We ran r2SCAN on MgAl3SiAs5 (space group C2221) and found that its modulus of elasticity in shear is 40 GPa and its modulus of elasticity is 101 GPa.
When AlMg2Na2O12P3 (space group C2) is calculated with r2SCAN, the modulus of elasticity in shear is 22 GPa and the modulus of elasticity is 54 GPa.